DFT results

[DFT-r2SCAN] single Ge vacancy in the near-interface region of HfO2 on (001)-oriented Ge, 7.5 Å into the germanium beneath its HfO2-covered top (001) surface (interface 1), position bonded to 4 Ge (remark: one site in one model; one charge is only metastable; not converged with the cell's size; an unsure charge correction; the same calculation in HSE06 missed its lab check): transition level above valence band of Ge (-3/-4) = 0.81 eV
[HISS] an O vacancy with added H and OH near the interface of GeO2 on Ge(001), 0.4 Å into the amorphous GeO2 from interface 1 (remark: one site in one model; one charge is only metastable; a lower structure may be missing; the same calculation in HSE06 missed its lab check): transition level above valence band of Ge (+2/+1) = 1.19 eV, transition level above valence band of Ge (+1/0) = -1.04 eV